First-principles data

* monoclinic Bi2Sb2S3TeSe2 in #6: r²SCAN+D3(BJ) volume 27.5 A^3/atom